First-principles data

## W3Rh5 (Amm2)
PBEsol results
formation energy: -0.2 eV per atom

## TaWIr₆ (P4/mmm)
LDA results
V/N: 14 Å³/atom

## Cs₄AgI₃ (Cmmm), external pressure of 4 GPa
MACE-MPA-0 (machine-learned potential) results
remark: doubtful: it relaxed to a cell whose proportions differ from the given one's by over 8%
V/N: 44 Å³/atom

## ordered AlP₀.₅Sb₀.₅ (R3m)
LC-ωPBE results
calculated minimum vertical band gap: 5.606 eV